Computed values

We ran r²SCAN on BaS·8H2O (space group Amm2) and found that its density is 2.42 g/cm^3, its formation energy ΔE_cp relative to the most competing phases is 38 meV atom⁻¹ and its cohesive energy (E_coh) is 3.62 eV per atom.

We ran r²SCAN on Mg5PbBi2 (space group R3m) and found that its net spin moment is 0.00 Bohr magnetons per atom.

We ran r²SCAN on SrCa2(O2)3 (space group P6_3/mmc) and found that its atomic volume is 15.0 A^3/atom.

We ran GGA-PBE on KSnF5 (space group P6_3/mmc) and found that its net spin moment is 0.00 Bohr magnetons per atom.